Simulation summary

monoclinic InGa (P21/m); DFT-PBEsol; mean distance from the Ga site to its 12 nearest neighbours: 3.099 Å